Computed values

LAK + a wind-force scattering model run on rhombohedral Al5Mo in #167, hop of a host Al atom into an adjacent Al vacancy, hop of 2.83 Å from Al Wyckoff position 12c to a symmetry-equivalent position, Δr = (-0.33, -0.67, 0) in reduced coordinates (remark: the same calculation in r2SCAN missed its lab check; its sign is often wrong in transition metals) finished: electron-wind coefficient K, the wind's effective charge times the resistivity (negative if pushed along the electron flow) (current along the jump) = -54 μΩ cm